Calculated properties

Within HSE06 hybrid DFT, substitutional zinc (Zn_Si) near the interface in an amorphous SiO2-on-InGaZnO4 stack, both layers amorphous (4-coordinated site (all O) in amorphous SiO2, 5.7 Å away from interface 2) (remark: one site in one model; this method missed its lab check) is found to have an A_iso(17O) of the atom with the highest spin population, q = -1 of -82.9 MHz.
interstitial O near the orthorhombic HfO2(100)/amorphous SiO2 interface (0.1 Å into the orthorhombic HfO2 from interface 1, bonded to 4 Hf at charge +1, bonded to 3 Hf at charge -2) was studied in HSE06 hybrid DFT (remark: one site in one model; the defect moves or rebonds away from this site; this method missed its lab check), where its A_iso(17O) of the atom with the highest spin population, q = +1 equals -47.9 MHz.
Within HSE06 hybrid DFT, C_i near the SiO2/4H-SiC(11-20) interface (0.7 Å into amorphous SiO2 from interface 2, bonded to 1 C + 1 O at charge +2 and to 1 O + 2 Si at charge -2) (remark: one site in one model; this method missed its lab check) is found to have an A_iso(17O) of the atom with the highest spin population, q = +1 of -34.4 MHz.
missing In atom with 2 H atoms added, near the boundary of amorphous HfO2 on amorphous In2O3 (3.0 Å into the a-In2O3 from interface 1) was studied in HSE06 hybrid DFT (remark: one site in one model; this method missed its lab check), where its A_iso(17O) of the atom with the highest spin population, q = 0 equals -62.0 MHz.
Within HSE06 hybrid DFT, substitutional aluminum (Al_Ga) near the interface in an amorphous Al2O3-on-InGaZnO4 stack, both layers amorphous (5-coordinated site (all O) in amorphous InGaZnO4, 2.2 Å away from interface 1) (remark: one site in one model; this method missed its lab check) is found to have an A_iso(17O) of the atom with the highest spin population, q = +1 of -71.0 MHz.
Within HSE06 hybrid DFT, a Si vacancy near the interface of Al2O3 on 4H-SiC(0001) (0.8 Å into the 4H-SiC from interface 1, the Si face, (0001), of 4H-SiC against Al2O3, at a site bonded to 3 C + 1 O) (remark: one site in one model; the defect moves or rebonds away from this site; this method missed its lab check) is found to have an A_iso(17O) of the atom with the highest spin population, q = -3 of -27.4 MHz.
the S-for-N substitution at a threefold N bonded to three Ga, close to the interface between SiO2 and the polar faces of Al0.25Ga0.75N (1.1 Å from the SiO2/N-face Al0.25Ga0.75N(000-1) interface (interface 2), on the Al0.25Ga0.75N side) was studied in HSE06 hybrid DFT (remark: one site in one model; this method missed its lab check), where its A_iso(17O) of the atom with the highest spin population, q = +1 equals -49.0 MHz.